the reaction Mo(OH)Cl4* + H* → MoCl4* + H2O* on Si-terminated Mo5Si3(110)
functional: harmonic transition-state theory on RPBE//rev-vdW-DF2
remark: the barrier may be far too high, as the path may not begin at the reactant's lowest pose; only an estimate, as no saddle converged; further bonds break past the saddle
log10 of the site-normalized forward rate constant in s⁻¹ at unit coverages, 200 °C: -4.2
log10 of the site-normalized forward rate constant in s⁻¹ at unit coverages, 300 °C: -0.8
log10 of the site-normalized forward rate constant in s⁻¹ at unit coverages, 400 °C: 1.6

A-type La₂O₃, pair made of F replacing O and Zr replacing La, charge 0, on the O site with 6 La at 2.73 Å, atom: F with 5 La at 2.62 to 2.91 Å, 6 O at 2.95 to 3.20 Å and 1 Zr at 3.34 Å, part of the defect
functional: HSE06 ΔSCF on r2SCAN geometries
remark: such values missed their lab check, which had only other elements
ΔEB(F 1s) relative to F_O (q = +1): -0.46 eV

amorphous gallium zinc oxide with an atomic Ga:Zn ratio of 2:1, O atom (bonded to 1 Ga and 2 Zn; 3.21 Å from the defect) at an O vacancy holding one H (charge +1; as H on metal; the missing O was bonded to 2 Ga and 1 Zn; nearest metals Zn at 1.7 Å, Ga at 1.8 Å, Ga at 3.1 Å, Ga at 3.3 Å and Ga at 3.3 Å)
functional: HSE06 on r2SCAN geometries
remark: such values missed their lab check; a learned potential made the glass
oxygen-17 quadrupolar coupling C_Q: -3.88 MHz

4H-SiC, interstitial Ru atom, 4H, q = +1, S = 1/2, approx. Cs point group
functional: DD-PBE0 on HSE06 geometries
total carbon spin population: 0.19 electrons
total ruthenium spin population: 0.50 electrons
total silicon spin population: 0.31 electrons

m-ZrO₂, C replacing O, 3-fold O site, q = -2
functional: r2SCAN + T-matrix
remark: not checked against measurements; the defect's scattering is probably a little low; a charged defect's resonance can depend on the cell's size; the host's anharmonic force constants fit less well than usual
lowest resonant phonon-scattering frequency, sharp or broad, from the scattering phase shifts: 8.8 THz

wurtzite GaN (P6₃mc), pair made of B replacing Ga and a N vacancy, spin-polarized, total moment 1 μB at charge state +2 and 0 μB at charge state +1, not the lowest-energy structure but a metastable one at charge state +1
functional: r2SCAN + one-dimensional multiphonon theory with HSE06 coupling
remark: one charge is never the lowest (negative U); such values missed their lab check badly, and real capture can be far faster
direct multiphonon hole capture cross-section at 300 K, charge state +1: 2.2e-20 cm²

Ta₄N₃ (I4/mmm), interstitial H diffusion
functional: r²SCAN
remark: not checked against measurements
3D migration energy barrier Em without zero-point correction: 3.18 eV
migration energy for three-dimensional diffusion including zero-point energy: 3.31 eV

amorphous indium zinc oxide with an atomic In:Zn ratio of 1:1, In atom (bonded to 5 O and 1 H; to 5 O without the defect; 1.93 Å from the defect) at interstitial H (charge -1; as H on metal; nearest metals Zn at 1.6 Å, In at 1.9 Å, Zn at 2.2 Å, In at 3.2 Å and In at 3.2 Å)
functional: LAK on r2SCAN geometries
remark: such values missed their lab check, which had only other elements; a learned potential made the glass; usually not the lowest form at this charge
¹¹⁵In C_Q: -70 MHz

missing O atom with N added, near the boundary of amorphous HfO₂ on amorphous In₂O₃, 0.0 Å from interface 1 on the amorphous HfO₂ side
functional: r²SCAN
remark: one site in one model; the defect moves or rebonds away from this site; includes a wider rearrangement of the stack; the same calculation in HSE06 missed its lab check
(+4/+3) charge transition level above the a-In₂O₃ VBM: 0.92 eV

IM2 in H2O-driven scission of the Si–O bond of the SiO₂ model cluster Si(OH)₂F–OSi(OH)₃ in water, 4 further explicit waters, in pure water, associative path; at this point: adduct
functional: ωB97M-V/SMD//B3LYP-D4
Wiberg bond order between the central Si and the leaving O: 0.65
q_IAO(central Si): 1.92 e
IAO charge on the leaving O: -1.03 e

missing O atom with N added, near the boundary of amorphous Al₂O₃ on amorphous InGa₃Zn₂O₈, 1.2 Å from interface 1 on the amorphous Al₂O₃ side
functional: HSE06
remark: one site in one model; a nearby site is lower; a lower state of another sort isn't counted; includes a wider rearrangement of the stack; a lower structure may be missing; the passivant doesn't stay bonded at the defect; an unsure charge correction; not checked against measurements
nitrogen binding energy (positive when bound, relative to the free atom) for a midgap Fermi level in amorphous InGa₃Zn₂O₈: 2.48 eV

beta-Ga₂O₃, pair made of Ti replacing Ga and an O vacancy, mean bond lengths 2.00 Å to the 6 O neighbours of the Ga site and 2.01 Å to the 4 Ga neighbours of the O site, net magnetization 0 μB at charge +3 and 1 μB at charge +2
functional: HISS
remark: one charge is never the lowest (negative U); the pair isn't bound at some charges; from an extrapolated curve; such barriers missed their lab check, and real ones can be far lower
classical activation energy for electron capture at charge +3, from the CC diagram: 0.23 eV

InGaZnO₄ quenched into the amorphous state at 3 K ps⁻¹, O atom (bonded to 1 In, 1 Ga and 1 Zn at 1.84 to 2.20 Å) (the lower in coupling of 2 such), melt-quench model no. 6, without defects
functional: LAK on r2SCAN geometries
remark: such values missed their lab check; a learned potential made the glass; the sign means little, as η is near 1
oxygen-17 quadrupolar coupling C_Q: -2.78 MHz

GaP (F-43m), Ni interstitial at the Ga-core Lomer dislocation, Burgers vector 1/2⟨110⟩, line along ⟨110⟩, glide plane (001), core structure: 5/7 ring, one defect per 15.4 Å of line
functional: HSE06 on r2SCAN geometries
remark: the same calculation in r2SCAN missed its lab check in Si; includes the potential of a charged line, which depends on the cell; the crystal between the cell's cores is strongly sheared
Eb to the dislocation (Eb > 0 attractive), EF − E_VBM = 0.5 eV: 1.11 eV
Eb to the dislocation (Eb > 0 attractive), EF − E_VBM = 1.59 eV: 0.66 eV

w-AlN, pair made of Mg replacing Al and Zr replacing Al, charge +1, spin 1/2, about Cs symmetry, nucleus: Mg with 4 N at 1.99 to 2.18 Å, part of the defect, 2.18 Å from the atom with the most spin
functional: DD-PBE0 on HSE06 geometries
CQ(²⁵Mg): 18.9 MHz
spin density integrated over the atom's Voronoi cell: 0.028 electrons

the reaction Al(CH3)3* → Al(CH3)2* + CH3* on Mo(321) precovered with 6.3 Br per nm², 1.11 nm² cell
functional: r2SCAN+rVV10//rev-vdW-DF2
remark: the same calculation in rev-vdW-DF2 missed its lab check on clean surfaces' barriers; the clean surface's value is doubtful
ΔEa,app (covered − clean), with gas-phase reference states: 2.07 eV

the gas-phase oxidative addition Ru(CH2CHCH2)2 + NH3 → RuH(CH2CHCH2)2(NH2)
functional: CCSD(T)//ωB97X-D3(BJ)
remark: the same calculation in ωB97M-V missed its lab check on activation energies; its basis overbinds saddles with such heavy atoms, so the barrier is probably too low
enthalpy of the singlet transition state relative to the separated reactants at 298 K: -2.9 kJ mol⁻¹

amorphous In-Ga-Zn oxide (In:Ga:Zn = 2:3:1), Zn atom (bonded to 4 O; 3.27 Å from the defect) at an O vacancy (charge +2; the missing O was bonded to 2 In and 1 Ga; nearest metals In at 2.1 Å, In at 2.4 Å, Ga at 2.8 Å, Ga at 3.1 Å and Zn at 3.3 Å)
functional: r²SCAN
remark: such values missed their lab check; a learned potential made the glass; includes a lasting rearrangement of the glass
nuclear quadrupole coupling constant C_Q of ⁶⁷Zn: 22.5 MHz
asymmetry parameter of the nuclear quadrupole interaction: 0.35

Si₂H₆ on CoSi₂(111) with Si termination and an Cl precoverage of 9.0 per nm², A = 1.12 nm²
functional: RPBE//rev-vdW-DF2
remark: the same calculation in rev-vdW-DF2 missed its lab check on clean surfaces; the surface itself rearranges; may include a further rebuilding of the surface
adsorbate binding energy (negative = attractive): 0.15 eV
change in adsorption energy relative to the clean surface (positive = weaker binding): -0.04 eV

a-In–Ga–Zn–O with cation ratio In:Ga:Zn = 3:2:1, O atom (neighbours Ga at 1.80 Å (which has 4 O), Ga at 1.89 Å (3 O), Zn at 1.94 Å (4 O); 3.0 Å from the defect) at an O vacancy (charge 0; the missing O was bonded to 1 In, 1 Ga and 1 Zn; nearest metals Zn at 1.5 Å, Ga at 1.7 Å, In at 2.5 Å, In at 3.1 Å and Ga at 3.4 Å)
functional: r2SCAN ΔSCF
remark: not checked against measurements; a learned potential made the glass
O 1s chemical shift in binding energy, referenced to the average of all O sites in the defect-free film: 0.18 eV

amorphous indium zinc oxide with an atomic In:Zn ratio of 1:3, O atom (bonded to 1 In and 3 Zn; 2.56 Å from the defect) at an O vacancy with one H 2.2 Å away (charge -1; as H on metal; the missing O was bonded to 1 In and 3 Zn; the metals nearest to the vacant site are Zn at 1.6 Å, In at 1.9 Å, Zn at 2.1 Å, Zn at 2.2 Å and Zn at 3.2 Å)
functional: r²SCAN
remark: such values missed their lab check; a learned potential made the glass; the structure isn't a minimum in HSE06; it may ionize in a larger cell; metals trap two of the electrons, and in HSE06 such forms are almost never as stable as charge +1; the sign means little, as η is near 1
oxygen-17 quadrupolar coupling C_Q: 1.92 MHz
asymmetry parameter of the nuclear quadrupole interaction: 0.98

gas-phase ion-pair formation e⁻ + TeH(NHtBu) → Te(NHtBu)⁺ + H⁻ + e⁻
functional: ωB97M-V//ωB97X-D3(BJ)
remark: not checked against measurements; a ground state's spin is unsure; spin-contaminated
thermodynamic energy threshold E_thr at 0 K: 9.29 eV

amorphous indium gallium oxide with an atomic In:Ga ratio of 1:1, O atom (bonded to 2 In and 1 Ga; 3.83 Å from the defect) at an O vacancy (charge +2; the missing O was bonded to 1 In and 2 Ga; nearest metals In at 2.2 Å, Ga at 2.4 Å, Ga at 2.8 Å, In at 2.9 Å and In at 3.4 Å)
functional: LAK on r2SCAN geometries
remark: such values missed their lab check; a learned potential made the glass; includes a lasting rearrangement of the glass
oxygen-17 quadrupolar coupling C_Q: 4.49 MHz

m-HfO₂, pair made of Sr replacing Hf and Ta replacing Hf, charge 0, spin 1/2, about C1 symmetry, nucleus: Hf with 7 O at 2.03 to 2.27 Å, 3.89 Å from the atom with the most spin
functional: r2SCAN on HSE06 geometries
remark: the isotropic part lacks core polarization
¹⁷⁷Hf Fermi contact hyperfine interaction: 4.21 MHz
¹⁷⁷Hf dipolar HFC A_dip (A∥ = A_iso + 2A_dip): 3.16 MHz

the reaction Si2H6* → SiH3SiH2* + H* on Si-terminated tetragonal MoSi2(112) precovered with 16.9 F per nm², 1.24 nm² cell
functional: RPBE//rev-vdW-DF2
remark: the surface itself rearranges; the layer has a lower arrangement that the search missed; the layer rearranges into a higher form than its reference, and a lower one may exist; may include a further rebuilding of the surface; the reactant is unbound in this method, so this means little
activation energy from the adsorbed reactant: 1.90 eV

WC (P-6m2), Fe diffusion by exchange with a vacancy, substituting for C, as a complex with a vacant C site
functional: PBEsol on r2SCAN geometries
remark: not checked against measurements; an upper bound; a lower path may be missing; activation energies built on it missed their lab check
Em in the (001) plane: 3.26 eV
energy of the highest solute–vacancy exchange transition state above the lowest-energy solute–vacancy pair: 1.51 eV

Pb-substituted GaAs (F-43m, 3.12% Pb occupancy on the Ga site, 6.9×10²⁰ cm⁻³), neutral dopants in a periodic supercell, undoped r2SCAN lattice parameters, without SOC
functional: TASK on r2SCAN geometries
remark: not checked against measurements
calculated ε̄_s(maj) − EV of the in-gap Pb s level, majority spin: 1.32 eV
calculated E_min − E_VBM of the majority-spin Pb s in-gap band: 0.98 eV
calculated top of the spin-majority Pb s states within the gap relative to the valence band maximum: 1.43 eV
occupation of the Pb s level in the gap, majority spin: 93 %
share on Pb of the majority-spin Pb s level in the gap: 27 %

HCOOH* dissociating to COOH* + H* on Ir(111) at 2.5 Me-amd/nm², 1.61 nm² cell, Me-amd: N,N'-dimethylacetamidinate
functional: optB88-vdW//rev-vdW-DF2
remark: the same calculation in rev-vdW-DF2 missed its lab check on clean surfaces' barriers
activation energy from the adsorbed reactant: 0.77 eV
activation barrier for the back reaction starting from separately adsorbed products: 1.21 eV

Mo₂C (Pbcn), V_C–O complex, oxygen absorbed from gaseous O₂ at a site bordered by 6 Mo, counting the cost of creating the vacancy by moving one C to its elemental phase
functional: PBEsol on rescaled r2SCAN geometries
remark: not checked against measurements
solution energy without ZPE correction: -0.75 eV
impurity solution energy after r2SCAN zero-point correction: -0.73 eV

reaction RhCp(CO)2* → RhCp(CO)* + CO* on Rh(211) precovered with 7.9 O per nm², A = 1.78 nm²
functional: harmonic transition-state theory on rev-vdW-DF2
remark: this method missed its lab check on clean surfaces' barriers; the barrier may be too high, as the path starts above the reactants' lowest state; the layer rearranges into a higher form than its reference, and a lower one may exist; may be too fast, as any rise to the separated fragments isn't counted
log10 of the reactive sticking probability at 300 °C, assuming no blocking by the layer: 0.0

amorphous hydrogenated silicon with 10 at.% hydrogen content (simulated as H₁₂Si₁₀₈), reaction Si-Si + HBr → Si-Br + H-Si of one molecule with one Si-Si bond, d(Si–Si) = 2.29 Å for a single typical bond, attacked Si: 1 H, 3 Si, leaving Si: 4 Si at 103/113/123° to the bond
functional: PBE0-D3(BJ) on r2SCAN+rVV10 geometries
remark: the same calculation in r2SCAN+rVV10 missed its lab check on reaction energies; a learned potential made the glass; other bonds change too; some cells of the glass have a lower form; the attacked bond doesn't fully break
net reaction energy E_rxn (reference: molecule in vacuum and empty glass matrix, negative values favorable): 0.54 eV

W (Im-3m), atomic F adsorbate on the (110)-oriented surface, unreconstructed vicinal (5 4 -1) surface, steps along [1-11], terrace width 11.6 Å, one F per 8.2 Å of step length, F at a mid-terrace site coordinated to 2 terrace W
functional: r2SCAN+rVV10 on rescaled PBEsol geometries
remark: not checked against measurements
E − E(most stable terrace site): 0.01 eV